Simulation summary

1. gold(I) chloride, two-dimensional crystal: GGA-PBE (remark: doubtful) mean nearest-neighbour (NN) spacing 2.365 Å, height difference Δz between the highest and lowest atoms 3.598 Å, a-axis lattice constant 6.141 Å, lattice constant b 6.212 Å, ⟨d⟩ from the Cl site to its 2 NNs 2.365 Å
2. zirconium silicon selenide (P4/nmm, #129), lattice parameters set to ZrSiS values: GGA-PBE mean nearest-neighbour (NN) spacing 2.640 Å, ⟨d⟩ from the Se site to its 5 NNs 2.746 Å
3. CaMnPb2 (I4/mmm), on the lattice of SrMnPb2: GGA-PBE mean nearest-neighbour (NN) spacing 3.112 Å, ⟨d⟩ from the Ca site to its 12 NNs 3.576 Å
4. cobalt diselenide (Pa3̄, #205), lattice parameters set to CoTe₂ values: GGA-PBEsol mean nearest-neighbour (NN) spacing 2.554 Å, ⟨d⟩ from the Se site to its 3 NNs 2.570 Å
5. Pt2Pd2GeSi3 (Pm), +4.5% shear strain between [100] and [010]: r²SCAN mean nearest-neighbour (NN) spacing 2.434 Å, d_min(Pd–first shell) 2.430 Å, distance from Pd to its farthest first-shell neighbor 3.003 Å
6. GeBi₂S₂Te₂ (I4̄m2, #119), lattice parameters set to SnBi₂S₂Te₂ values: GGA-PBE mean nearest-neighbour (NN) spacing 2.922 Å, ⟨d⟩ from the Ge site to its 6 NNs 2.978 Å
7. SrCaPbTiO₆ (I4̄, #82), -2.25% (001) biaxial strain, out-of-plane dimension fixed: GGA-PBEsol mean nearest-neighbour (NN) spacing 2.053 Å, d_min(Ti–first shell) 1.919 Å, distance from Ti to its farthest first-shell neighbor 1.948 Å
8. Mo₅TiN₆ (P3̄m1, #164), lattice parameters set to Hf₅TiN₆ values: GGA-PBE mean nearest-neighbour (NN) spacing 2.197 Å, ⟨d⟩ from the Mo site to its 6 NNs 2.259 Å